Computed values

a-InGaZnO$_4$, O atom (bonded to 1 In, 1 Ga and 2 Zn; 3.02 Å from the defect) at an O vacancy holding one H (charge +1; as H on metal; the missing O was bonded to 3 In; nearest metals In at 2.0 Å, In at 2.1 Å, In at 2.3 Å, Zn at 3.1 Å and In at 3.1 Å)
functional: DFT (r2SCAN)
remark: not checked against measurements; a learned potential made the glass; without the cell's charged background, about 0.2 eV higher per unit of positive charge; with the core hole its sign may differ
initial-state O 1s binding-energy shift (relative to its element's mean in the defect-free film): 0.27 eV
initial-state O 1s binding-energy shift (relative to the same atom without the defect): -0.11 eV

hydroxylated monoclinic HfO2(-111), with 2.3 terminal OH and 2.3 bridging OH per nm², gain peak (mostly the O-H stretch of hydrogen-bonded OH bonded to two Hf; the lower in wavenumber of 2 such) in the infrared difference spectrum (after less before, reacting groups only, field normal to the surface, 20 cm-1 line width) of the step O-H* + Hf(OMe)4 → O-Hf(OMe)3* + MeOH, 1.3 nm² cell
functional: r²SCAN+rVV10
remark: such values missed their lab check in r2SCAN+rVV10; the product may have lower forms
harmonic wavenumber: 3258 cm-1

amorphous SiO$_2$ with 4.1 OH/nm², tetrakis(dimethylamido)hafnium adsorbed on a full inhibitor layer of acetic acid (bound by AcOH + OH* → C2H3O2* + H2O; 3.4 per nm²), 1.45 nm² cell, gas at 10 Pa
functional: transition-state theory on HSE06-D3(BJ)//r²SCAN+rVV10
remark: not checked against measurements; one patch of a glass that a learned potential made; the slab has a lower form; with estimated vibrations
log10 of the equilibrium fractional coverage by the intact molecule, ignoring reactions (250 °C): -9.9

gaseous Mo(CO)3, name: tricarbonylmolybdenum
functional: PBE0-D3(BJ)//ωB97X-D3(BJ)
remark: not checked against measurements
vertical electron affinity: 1.22 eV
adiabatic electron affinity: 1.28 eV
anion vertical detachment energy: 1.30 eV